Computed values

LDA gives the layered hexagonal AlN (0001) surface (slab thickness = 8.4 Å) (remark: doubtful: it includes the strain energy of another functional's geometry) a surface formation energy of 1.2 J m⁻².

LDA predicts that a sheet of Ta2Te in P4/nmm (2-layer slab) has a density of states within about 0.2 eV of the Fermi energy of 0.722 states/eV per atom.